First-principles data

formula, symmetry, case, theory, remark, result
Sc2GaAl5N8, Cm, "neutral Al vacancy (site 4 of 4), 64-atom cell", HSE06, -, average outward displacement of the defect's nearest neighbors 0.282 Å; maximum host-atom displacement Δr_max 0.382 Å
MgAu2O4, "C2/c, No. 15", "neutral antisite Au on the Mg sublattice (Au_Mg), 28-atom cell", HSE06, -, average outward displacement of the defect's nearest neighbors 0.062 Å; maximum host-atom displacement Δr_max 0.334 Å
Sc4GeAsTe2, "P2/m, No. 10", "neutral antisite Ge on the Sc sublattice (Ge_Sc) (next to 1 As, 2 Ge and 3 Te), 32-atom cell", r2SCAN, -, average outward displacement of the defect's nearest neighbors 0.017 Å; maximum host-atom displacement Δr_max 0.045 Å
FeCoSn4, "I422, No. 97", "neutral Sn vacancy (V_Sn), 24-atom cell", r2SCAN, -, average outward displacement of the defect's nearest neighbors -0.029 Å; maximum host-atom displacement Δr_max 0.232 Å
BaSrMg2Si2, "P4mm, No. 99", "neutral antisite Mg on the Ba sublattice (Mg_Ba), 24-atom cell", r2SCAN, -, average outward displacement of the defect's nearest neighbors -0.026 Å; maximum host-atom displacement Δr_max 0.132 Å
LaPtAs, "P6_3/mmc, No. 194", "neutral La vacancy (V_La) (site 1 of 2), 36-atom cell", r2SCAN, -, average outward displacement of the defect's nearest neighbors -0.011 Å; maximum host-atom displacement Δr_max 0.111 Å
Ra2Sn, Fm-3m, "neutral Sn-on-Ra antisite, 24-atom cell", r2SCAN, -, average outward displacement of the defect's nearest neighbors -0.065 Å; maximum host-atom displacement Δr_max 0.142 Å
Hf3Co2Ni4Si6, "C2/m, No. 12", "neutral antisite Si on the Co sublattice (Si_Co), 45-atom cell", r2SCAN, -, average outward displacement of the defect's nearest neighbors 0.134 Å; maximum host-atom displacement Δr_max 0.143 Å
Mg3PdCu, "Cmcm, No. 63", "neutral antisite Cu on the Mg sublattice (Cu_Mg) (site 2 of 3), 30-atom cell", r2SCAN, doubtful: the result may have an error that comes from the set-up or the analysis, average outward displacement of the defect's nearest neighbors -0.075 Å
In4Al3P2As5, "P1, No. 1", "neutral antisite P on the As sublattice (P_As) (site 4 of 5), 28-atom cell", r2SCAN, -, average outward displacement of the defect's nearest neighbors -0.060 Å; maximum host-atom displacement Δr_max 0.063 Å
LaRhSn3, "I4mm, No. 107", "neutral Sn vacancy (V_Sn) (9-fold site), 25-atom cell", r2SCAN, -, average outward displacement of the defect's nearest neighbors -0.096 Å; maximum host-atom displacement Δr_max 0.174 Å
indium(III) arsenide, "P4_2/mnm, No. 136", "neutral In vacancy (V_In), 32-atom cell", r2SCAN, -, average outward displacement of the defect's nearest neighbors -0.217 Å; maximum host-atom displacement Δr_max 0.253 Å
TaSn3S4Se4, "P2/m, No. 10", "neutral Se vacancy (V_Se) (next to 3 Sn), 24-atom cell", r²SCAN+D3(BJ), -, average outward displacement of the defect's nearest neighbors -0.038 Å; maximum host-atom displacement Δr_max 0.323 Å
Mg3Si2, "P4/mbm, No. 127", "neutral Mg vacancy (V_Mg) (4-fold site), 40-atom cell", r2SCAN, -, average outward displacement of the defect's nearest neighbors -0.035 Å; maximum host-atom displacement Δr_max 0.127 Å
Zr2Ti3Al, P-62c, "neutral Al-on-Zr antisite, 36-atom cell", r2SCAN, -, average outward displacement of the defect's nearest neighbors -0.044 Å; maximum host-atom displacement Δr_max 0.137 Å
GaAl7Sb8, "P1, No. 1", "neutral Al vacancy (V_Al) (site 2 of 7), 48-atom cell", r2SCAN, -, average outward displacement of the defect's nearest neighbors -0.210 Å; maximum host-atom displacement Δr_max 0.263 Å
SrZn3Ga, "I4mm, No. 107", "neutral Zn vacancy (V_Zn) (5-fold site), 25-atom cell", r2SCAN, -, average outward displacement of the defect's nearest neighbors 0.011 Å; maximum host-atom displacement Δr_max 0.312 Å
Sc4Ru3Co, "I4/mmm, No. 139", "neutral Sc vacancy (V_Sc), 32-atom cell", r2SCAN, -, average outward displacement of the defect's nearest neighbors -0.060 Å; maximum host-atom displacement Δr_max 0.121 Å
Ge3Si7C2, "P3m1, No. 156", "neutral Ge vacancy (V_Ge) (next to 4 Si), 48-atom cell", r2SCAN, -, average outward displacement of the defect's nearest neighbors -0.497 Å; maximum host-atom displacement Δr_max 0.542 Å
PtPdSi, "P4/nmm, No. 129", "neutral antisite Pt on the Pd sublattice (Pt_Pd), 24-atom cell", r2SCAN, doubtful: the result may have an error that comes from the set-up or the analysis, average outward displacement of the defect's nearest neighbors 0.023 Å
Mg3Y4Ir, "P4/mmm, No. 123", "neutral antisite Y on the Ir sublattice (Y_Ir), 32-atom cell", r2SCAN, -, average outward displacement of the defect's nearest neighbors 0.199 Å; maximum host-atom displacement Δr_max 0.199 Å
Mg2Cd3S3Te2, "Cm, No. 8", "neutral Te vacancy (V_Te) (next to 1 Cd and 3 Mg), 30-atom cell", r2SCAN, -, average outward displacement of the defect's nearest neighbors -0.452 Å; maximum host-atom displacement Δr_max 0.772 Å
Sc2Al3N5, "Imm2, No. 44", "neutral N vacancy (V_N) (next to 3 Al and 1 Sc), 50-atom cell", r2SCAN, -, average outward displacement of the defect's nearest neighbors 0.040 Å; maximum host-atom displacement Δr_max 0.120 Å
SrCa3Zn8, "P3m1, No. 156", "neutral Zn vacancy (V_Zn) (site 1 of 4), 36-atom cell", r2SCAN, -, average outward displacement of the defect's nearest neighbors 0.001 Å; maximum host-atom displacement Δr_max 0.103 Å